Compound & Symmetry & Case & Functional & Remark & Result \\
\hline
BAs & F-43m & coherent twin boundary on (111), a rotation twin, under 3% compressive strain along the plane's normal, counting the work against that constant stress & LDA on r2SCAN geometries & - & −eΔφ across the fault, going toward the cation face (φ = electrostatic potential) -0.041 eV \\
CaNiIn$_2$ & Cmcm, No. 63 & structure optimized with r2SCAN, axes chosen so that b > c > a & r2SCAN + SOC & - & Sharvin conductance per unit area through the (111) plane 0.517 ×10¹⁵ S/m² \\
oxygen interstitial (O_i) in a-In-Ga-Zn-O with In:Ga:Zn = 10:1:1 & - & site relaxing to an O–O peroxide dimer in the 0 charge state, with neighbors Ga at 1.87 Å and In at 2.24 Å on one end, two In at 2.21 and 2.30 Å on the other & HSE06 (relaxed in HSE06) & a learned potential made the glass; not checked against measurements, and a related check on crystals missed; one site in one model & effective U of the defect -1.40 eV \\
gaseous SiH(NHtBu) & - & name: (tert-butylamido)hydridosilicon & r2SCAN-D4//ωB97X-D3(BJ) & not checked against measurements & IP_vert 8.07 eV; first adiabatic ionization energy 7.67 eV \\